DFT results

Compound, Space group, System, Theory, Remark, Result
MgCd3Se3Te, P3m1, -, GGA-PBEsol, -, calculated direct band gap 0.299 eV
cesium tetraiodoferrate(III), #14, "point defect Se_I (site 4 of 4), 1 in every 16 substituted", GGA-PBEsol, not the ground state, net spin magnetic moment per cell 19 μ_B; largest local magnetic moment (spin contribution) 3.548 μ_B
La3Pt7Ag2, C2/m, "Au substituting for Ag, 1 in 6", SG4, -, electronic density of states near the Fermi level (within about 0.4 eV) 0.574 states/eV per atom
SnInTe, #166, "sheet, 2 layers thick", SG4, -, electron affinity (EA) 4.44 eV